Simulation summary

We ran DFT-PBEsol on a neutral Cu vacancy in CuAl5 (P-3m1) (48-atom cell) and found that its mean outward shift of the defect site's first shell of neighbours is -0.036 Å and its largest shift of a host atom is 0.080 Å. We ran DFT-PBE on a neutral O-site vacancy (next to 1 Mg and 3 Zn) in ordered Mg0.5Zn0.5O (Cm) (32-atom simulation cell, -2% equibiaxial strain parallel to (10-10)) and found that its mean outward shift of the defect site's first shell of neighbours is -0.050 Å and its largest shift of a host atom is 0.660 Å. When a neutral Mg-on-Zn antisite in Mg3ZnS3O (Amm2) (32-atom cell) is calculated with DFT (r2SCAN), the mean outward shift of the defect site's first shell of neighbours is 0.059 Å and the largest shift of a host atom is 0.062 Å. When neutral Sc on the Ga site in ordered Sc0.5Ga0.5N (R-3m) (28 atoms per supercell) is calculated with DFT-PBEsol, the mean outward shift of the defect site's first shell of neighbours is 0.034 Å and the largest shift of a host atom is 0.043 Å.